La₂Ru₂Ga₂C (C2/m); GGA-PBEsol (remark: without LO-TO splitting); highest optical phonon frequency at Γ: 846 cm⁻¹